Within r²SCAN, Mg3RhGa [Pmmn] is found to have a Rh–Ga nearest-neighbor distance of 2.47 Å and a Mg–Rh nearest-neighbor distance of 2.60 Å.